{"compound": "Ni5Pt4", "space_group": "I4/m", "method": "GGA-PBEsol", "energy of formation [eV per atom]": 0.0}
{"compound": "SnMg2O4", "space_group": "C2/m", "method": "r²SCAN", "energy of formation [eV per atom]": -2.5}
{"compound": "Ti3Pb", "space_group": "I4/mmm", "method": "RPA@r2SCAN", "energy of formation [eV per atom]": -0.1}
{"compound": "ZrGe2", "space_group": "P6/mmm", "method": "r²SCAN", "energy of formation [eV per atom]": -0.1}
{"compound": "CrMo2W2C5", "space_group": "Amm2", "method": "r²SCAN", "energy of formation [eV per atom]": -0.1}
{"compound": "Cu3MoTe4", "space_group": "P-43m", "method": "MACE-MPA-0 (machine-learned potential)", "energy of formation [eV per atom]": -0.1}
{"compound": "BaMg2Ni3", "space_group": "P4/mmm", "method": "PET-OMat-S (machine-learned potential)", "energy of formation [eV per atom]": 0.1}
{"compound": "AlInScAg", "space_group": "Pmmm", "method": "r²SCAN", "energy of formation [eV per atom]": -0.3}
{"compound": "Cu2SiSeS2", "space_group": "Cc", "method": "GGA-PBEsol", "energy of formation [eV per atom]": -0.4}
{"compound": "CuRhCe2Ge4", "space_group": "Amm2", "method": "vdW-DF2", "remark": "doubtful: it includes the strain energy of another functional's geometry", "energy of formation [eV per atom]": -0.4}
{"compound": "SnCu2Sc2", "space_group": "P4/mbm", "method": "GGA-PBEsol", "energy of formation [eV per atom]": -0.5}
{"compound": "Al4Ni2IrPt", "space_group": "Amm2", "method": "GGA-PBEsol", "energy of formation [eV per atom]": -0.8}
{"compound": "Cu2InYO2Se2", "space_group": "P4mm", "method": "MACE-MPA-0 (machine-learned potential)", "energy of formation [eV per atom]": -1.3}
{"compound": "SrFeRuO6", "space_group": "P-31m", "method": "r²SCAN", "energy of formation [eV per atom]": -1.7}
{"compound": "GaAlY2ScN5", "space_group": "Cm", "method": "PET-OMat-S (machine-learned potential)", "energy of formation [eV per atom]": -1.3}
{"compound": "WLi6O6", "space_group": "R-3", "method": "LDA", "remark": "doubtful: it includes the strain energy of another functional's geometry", "energy of formation [eV per atom]": -2.4}